Simulation summary

Crystal & Symmetry & Case & Theory & Remark & Result \\
\hline
fluorinated monoclinic HfO$_{2}$(001) surface with 7.6 bridging F atoms per nm² & - & Br atom (bonded to Hf of the surface) of reacted HBr (split into Br (on Hf) and H (on O)), θ = 0.95 nm⁻² & r2SCAN on r2SCAN+rVV10 geometries & one of several forms of this termination; the surface is metastable, as it has a lower form; other products may be lower & net Bader charge of the bromine atom in the ground state -0.63 e; Br Bader charge (core-hole state, incl. hole charge) 0.11 e; Bader electron gain ΔN of the adsorbate in response to core ionization (overestimates the transferred charge) 0.26 \\
bare Cu2O(111) & - & Br atom (bonded to Cu of the surface) of reacted HBr (split into Br (on Cu) and H (on O)), coverage 0.81 per nm² & r2SCAN on r2SCAN+rVV10 geometries & another termination may be more stable; the surface is metastable, as it has a lower form; includes a rearrangement of the slab; other products may be lower & net Bader charge of the bromine atom in the ground state -0.53 e; Br Bader charge (core-hole state, incl. hole charge) 0.10 e; Bader electron gain ΔN of the adsorbate in response to core ionization (overestimates the transferred charge) 0.38 \\
α-cristobalite SiO2(101) with 4.9 OCH3 per nm² & - & Br atom (bonded to C of the surface; accepting an H bond from O) of reacted HBr (split into CH3Br (with CH3 from the slab, with no bond to the surface) and H (on O)), coverage 0.61 per nm² & r2SCAN on r2SCAN+rVV10 geometries & other products may be lower & net Bader charge of the bromine atom in the ground state -0.18 e; Br Bader charge (core-hole state, incl. hole charge) 0.39 e; Bader electron gain ΔN of the adsorbate in response to core ionization (overestimates the transferred charge) 0.43 \\
RuSi & Pm-3m & Br trapped at a vacancy of Ru, Br next to 8 Si and 4 Ru & DFT (r2SCAN) & - & q$_{Bader}$(Br) -0.72 e; Br Bader volume 16.4 Å^3 \\